Simulation summary

Q: What does PBEsol give for LaSnN (P4/nmm, No. 129) (cell parameters taken from LaSnO) (remark: doubtful)?
A: The intraband plasma frequency ωp (E ∥ c) is 1.873 eV and the ρλ figure of merit for c-axis transport is 48.32 10⁻¹⁶ Ω m².

Q: What does HSE06 give for Cu2ZnSiSTe3 (Cm, No. 8)?
A: The heat of formation is -0.38 eV per atom.